First-principles data

Q: What does r²SCAN give for TiMo2P [I-42m]?
A: The E_form is -0.59 eV/atom.

Task: estimate the r2SCAN+rVV10 result for CsAsSeS5 [Pmn21].
Answer: Wulff area fraction of the main facet family 28 % and equilibrium morphology flatness 1.01